Computed values

When Hf2Zr2C2SO (P2/m) is calculated with vdW-DF2, the density of states within about 0.4 eV of the Fermi level is 0.288 states/eV per atom. We ran r²SCAN on the point defect Au_Zn in La13Zn2 (P-1) (1 in 4) and found that its density of states within about 0.4 eV of the Fermi level is 1.319 states/eV per atom. When the neutral point defect V_Al in Ti7Al (Fm-3m) (32-atom cell, Al-rich) is calculated with LDA, the formation energy is 3.40 eV. When Au5Ag2Cu(100) (I4/mmm) (4.0 Å film) is calculated with HSE, the density of states within about 0.2 eV of the Fermi level is 0.265 states/eV per atom.